Calculated properties

At the harmonic transition-state theory on RPBE//rev-vdW-DF2 level, the F-transfer step from adsorbed Mo(C2H5)F3 to the Mo(110) surface, Mo(C2H5)F3* → Mo(C2H5)F2* + F* (remark: the saddle has no imaginary mode on a rigid slab) shows a decadic logarithm of the forward rate coefficient in s⁻¹ at 200 °C of 9.7, a decadic logarithm of the forward rate coefficient in s⁻¹ at 300 °C of 10.4, a decadic logarithm of the forward rate coefficient in s⁻¹ at 400 °C of 10.8 and a log10(k_rev/s⁻¹) at 300 °C, per site at unit coverages of 8.3. According to harmonic transition-state theory on RPBE//rev-vdW-DF2, the reaction Ir(C2H4)* → Ir* + C2H4* on Ir(111) precovered with 3.9 I per nm² (1.03 nm² cell) (remark: DFT didn't follow the whole path) has a decadic logarithm of the forward rate coefficient in s⁻¹ at 200 °C of -3.8, a decadic logarithm of the forward rate coefficient in s⁻¹ at 300 °C of -1.0, a decadic logarithm of the forward rate coefficient in s⁻¹ at 400 °C of 0.9 and a log10(k_rev/s⁻¹) at 300 °C, per site at unit coverages of 6.6. According to harmonic transition-state theory on rev-vdW-DF2, breakdown of CCHCHC(CH)CHC already adsorbed on ruthenium (0001) into CCHCHCCHC* and CH* (remark: this method missed its lab check on barriers) has a decadic logarithm of the forward rate coefficient in s⁻¹ at 200 °C of 7.0, a decadic logarithm of the forward rate coefficient in s⁻¹ at 300 °C of 8.1, a decadic logarithm of the forward rate coefficient in s⁻¹ at 400 °C of 9.0 and a log10(k_rev/s⁻¹) at 300 °C, per site at unit coverages of 3.5. At the harmonic transition-state theory on optB88-vdW//rev-vdW-DF2 level, the dissociation of adsorbed Mo(PF3) into adsorbed Mo and adsorbed PF3 on the Si-terminated Mo3Si(110) surface (remark: the same calculation in rev-vdW-DF2 missed its lab check on barriers; no saddle was found on the path) shows a decadic logarithm of the forward rate coefficient in s⁻¹ at 200 °C of 2.8, a decadic logarithm of the forward rate coefficient in s⁻¹ at 300 °C of 5.0, a decadic logarithm of the forward rate coefficient in s⁻¹ at 400 °C of 6.5 and a log10(k_rev/s⁻¹) at 300 °C, per site at unit coverages of 5.0. According to harmonic transition-state theory on optB88-vdW//rev-vdW-DF2, the surface reaction CH2C(O)CHCC(ads) → CH2CCHCC(ads) + O(ads) on ScSi(010) with mixed Sc/Si termination (c < a < b) (remark: the same calculation in rev-vdW-DF2 missed its lab check on barriers) has a decadic logarithm of the forward rate coefficient in s⁻¹ at 200 °C of -0.9, a decadic logarithm of the forward rate coefficient in s⁻¹ at 300 °C of 1.6 and a decadic logarithm of the forward rate coefficient in s⁻¹ at 400 °C of 3.3. According to harmonic transition-state theory on rev-vdW-DF2, the elementary step CH3CH2CH* + * → CH3CH2C* + H* on tetragonal MoSi2(112) with Si termination (remark: this method missed its lab check on barriers) has a decadic logarithm of the forward rate coefficient in s⁻¹ at 200 °C of 6.7, a decadic logarithm of the forward rate coefficient in s⁻¹ at 300 °C of 7.8, a decadic logarithm of the forward rate coefficient in s⁻¹ at 400 °C of 8.6 and a log10(k_rev/s⁻¹) at 300 °C, per site at unit coverages of 4.1. According to harmonic transition-state theory on RPBE//rev-vdW-DF2, CH3C(O)CHC(O)CHO* + O* → CH3C(O)CHC(O)CO* + OH* on Cu(111) (remark: the barrier may be too low, as DFT didn't follow the whole path) has a log10 of the forward rate coefficient in s⁻¹ per surface site at 200 °C, for unit coverages of the reactants of 11.3, a log10 of the forward rate coefficient in s⁻¹ per surface site at 300 °C, for unit coverages of the reactants of 11.9, a log10 of the forward rate coefficient in s⁻¹ per surface site at 400 °C, for unit coverages of the reactants of 12.4 and a log10(k_rev/s⁻¹) at 300 °C, per site at unit coverages of 6.6. According to harmonic transition-state theory on RPBE//rev-vdW-DF2, TaBr3* → TaBr2* + Br* on the Al-terminated Al3Ta(110) surface has a decadic logarithm of the forward rate coefficient in s⁻¹ at 200 °C of 10.0, a decadic logarithm of the forward rate coefficient in s⁻¹ at 300 °C of 10.4, a decadic logarithm of the forward rate coefficient in s⁻¹ at 400 °C of 10.8 and a log10(k_rev/s⁻¹) at 300 °C, per site at unit coverages of 8.0. According to harmonic transition-state theory on RPBE//rev-vdW-DF2, the reaction CH3CH2CHC* → CH3CHCHC* + H* on Ru/Si-terminated CsCl-type RuSi(110) has a decadic logarithm of the forward rate coefficient in s⁻¹ at 200 °C of -1.9, a decadic logarithm of the forward rate coefficient in s⁻¹ at 300 °C of 0.6, a decadic logarithm of the forward rate coefficient in s⁻¹ at 400 °C of 2.4 and a log10(k_rev/s⁻¹) at 300 °C, per site at unit coverages of 3.9. At the harmonic transition-state theory on optB88-vdW//rev-vdW-DF2 level, Al(N(CH3)2)Cl* → AlCl* + N(CH3)2* on the Al/Co-terminated CoAl(110) surface (remark: the same calculation in rev-vdW-DF2 missed its lab check on barriers) shows a decadic logarithm of the forward rate coefficient in s⁻¹ at 200 °C of 6.0, a decadic logarithm of the forward rate coefficient in s⁻¹ at 300 °C of 7.2, a decadic logarithm of the forward rate coefficient in s⁻¹ at 400 °C of 7.9 and a log10(k_rev/s⁻¹) at 300 °C, per site at unit coverages of 9.6. At the harmonic transition-state theory on rev-vdW-DF2 level, bond scission in adsorbed H2O2 to give 2 OH* on Ni(111) (remark: this method missed its lab check on barriers; the saddle is mainly another motion than the bond's breaking) shows a decadic logarithm of the forward rate coefficient in s⁻¹ at 200 °C of 12.5, a decadic logarithm of the forward rate coefficient in s⁻¹ at 300 °C of 12.6, a decadic logarithm of the forward rate coefficient in s⁻¹ at 400 °C of 12.7, a log10(k_rev/s⁻¹) at 300 °C, per site at unit coverages of -17.6 and a log10 of the fraction of gas-phase collisions with the surface that lead to reaction at 300 °C of 0.0. According to harmonic transition-state theory on r2SCAN+rVV10//rev-vdW-DF2, the H-transfer step from adsorbed CH3C(O)CHC(CH2)O to the Co(0001) surface, CH3C(O)CHC(CH2)O* → CH2C(O)CHC(CH2)O* + H* (remark: the same calculation in rev-vdW-DF2 missed its lab check on barriers) has a decadic logarithm of the forward rate coefficient in s⁻¹ at 200 °C of 4.1, a decadic logarithm of the forward rate coefficient in s⁻¹ at 300 °C of 5.7, a decadic logarithm of the forward rate coefficient in s⁻¹ at 400 °C of 6.8 and a log10(k_rev/s⁻¹) at 300 °C, per site at unit coverages of 2.7. At the harmonic transition-state theory on r2SCAN+rVV10//rev-vdW-DF2 level, the reaction cyclo[C(CCH3)CCHCHCH]* → cyclo[CCCHCHCH]* + CH3C* on Si-terminated CoSi2(111) (remark: the same calculation in rev-vdW-DF2 missed its lab check on barriers) shows a decadic logarithm of the forward rate coefficient in s⁻¹ at 200 °C of -0.5, a decadic logarithm of the forward rate coefficient in s⁻¹ at 300 °C of 1.9, a decadic logarithm of the forward rate coefficient in s⁻¹ at 400 °C of 3.7 and a log10(k_rev/s⁻¹) at 300 °C, per site at unit coverages of 7.4. According to harmonic transition-state theory on r2SCAN+rVV10//rev-vdW-DF2, the surface reaction C2H2(ads) → CHC(ads) + H(ads) on the Mo/N-terminated (001) plane of β-Mo2N (remark: the same calculation in rev-vdW-DF2 missed its lab check on barriers) has a decadic logarithm of the forward rate coefficient in s⁻¹ at 200 °C of 10.4, a decadic logarithm of the forward rate coefficient in s⁻¹ at 300 °C of 10.8, a decadic logarithm of the forward rate coefficient in s⁻¹ at 400 °C of 11.2, a log10(k_rev/s⁻¹) at 300 °C, per site at unit coverages of 8.5 and a log10 of the fraction of gas-phase collisions with the surface that lead to reaction at 300 °C of 0.0. At the harmonic transition-state theory on r2SCAN+rVV10//rev-vdW-DF2 level, the reaction SiClI* → SiCl* + I* on Si-terminated MnP-type RhSi(011) (axes b < a < c) (remark: the same calculation in rev-vdW-DF2 missed its lab check on barriers) shows a decadic logarithm of the forward rate coefficient in s⁻¹ at 200 °C of 9.0, a decadic logarithm of the forward rate coefficient in s⁻¹ at 300 °C of 9.7, a decadic logarithm of the forward rate coefficient in s⁻¹ at 400 °C of 10.1 and a log10(k_rev/s⁻¹) at 300 °C, per site at unit coverages of 10.1. At the harmonic transition-state theory on rev-vdW-DF2 level, CHCHCHC* + O* → CCHCHC* + OH* on Rh(111) (remark: this method missed its lab check on barriers) shows a log10 of the forward rate coefficient in s⁻¹ per surface site at 200 °C, for unit coverages of the reactants of 0.1, a log10 of the forward rate coefficient in s⁻¹ per surface site at 300 °C, for unit coverages of the reactants of 2.4, a log10 of the forward rate coefficient in s⁻¹ per surface site at 400 °C, for unit coverages of the reactants of 4.1 and a log10(k_rev/s⁻¹) at 300 °C, per site at unit coverages of 2.4.